* Fe2AsI, two-dimensional (2D) nanosheet, in-plane uniaxial ε = +0.5%, ⊥ shortest lattice translation: PET-OMat-S (machine-learned potential) E_strain 0.076 meV/atom, uniaxial stress (tension positive) 0.155 N/m
* gallium monosulfide (P63mc), [1-100]–[11-20] shear strain: +1.12%: SevenNet-0+D3(BJ) (machine-learned potential) E_strain 0.197 meV/atom, σ_shear 0.264 GPa
* BaAlSiH (P3m1), +0.5% biaxial strain in the (0001) plane: PET-MAD-S 1.6 (machine-learned potential) E_strain 0.403 meV/atom, average in-plane stress (tensile positive) 0.610 GPa
* ordered ZnTe0.75S0.25 (P-43m), biaxially strained by -2.4% in the (001) plane, cell otherwise fixed: Stillinger-Weber (force field) E_strain 17.87 meV/atom, average in-plane stress (tensile positive) -5.034 GPa
* In3Ga2PAs4 (Imm2), [001]–[010] shear strain: +6.75%: PBE E_strain 14.54 meV/atom, σ_shear 2.587 GPa
* HfWO5 (hafnium tungsten oxide) (C2), under biaxial strain of +2.4% in the (100) plane: MACE-MPA-0 (machine-learned potential) E_strain 10.31 meV/atom, average in-plane stress (tensile positive) 5.144 GPa
* CaAgAs (calcium silver arsenide) (P63/mmc), under uniaxial strain of +2% in the [11-20] direction: r2SCAN E_strain 2.717 meV/atom, applied uniaxial stress (σ > 0 for tension) 1.967 GPa
* ordered In0.625Ga0.375N (P-4), under biaxial strain of -0.5% in the (001) plane: PET-OMAD-S (machine-learned potential) E_strain 0.366 meV/atom, average in-plane stress (tensile positive) -0.851 GPa
* MgZnSn2O6 (magnesium zinc tin oxide) (R3), biaxially strained by +2% in the (0001) plane, cell otherwise fixed: PBE E_strain 10.54 meV/atom, average in-plane stress (tensile positive) 7.238 GPa
* Sr2HfZrO6 (I4/m), +0.8% biaxial strain in the (001) plane: MACE-MPA-0 (machine-learned potential) E_strain 1.558 meV/atom, average in-plane stress (tensile positive) 2.180 GPa
* ZrTi3Ge4Si4 (C2), under uniaxial strain of -0.5% in the [001] direction: PET-MAD-S 1.6 (machine-learned potential) E_strain 0.331 meV/atom, applied uniaxial stress (σ > 0 for tension) -1.338 GPa
* SnSi3C2Ge2 (Pm), under biaxial strain of -1.6% in the (010) plane: GFN1-xTB (tight binding) E_strain 6.388 meV/atom, average in-plane stress (tensile positive) -3.828 GPa
* Sr3MgPtO6 (strontium magnesium platinum oxide) (R-3c), under uniaxial strain of -0.8% in the [1-100] direction: PET-OMat-S (machine-learned potential) E_strain 0.412 meV/atom, applied uniaxial stress (σ > 0 for tension) -1.193 GPa
* PdSe2O5 (C2/c), under biaxial strain of -2% in the (010) plane: rev-vdW-DF2 E_strain 2.367 meV/atom, average in-plane stress (tensile positive) -1.094 GPa
* ordered Ge0.25Si0.75 (R3m), under biaxial strain of -1.5% in the (0001) plane: LDA E_strain 6.344 meV/atom, average in-plane stress (tensile positive) -3.454 GPa
* MgMn6Sn6 intermetallic (P6/mmm), under biaxial strain of -1.5% in the (0001) plane: MACE-MPA-0 (machine-learned potential) E_strain 4.307 meV/atom, average in-plane stress (tensile positive) -2.623 GPa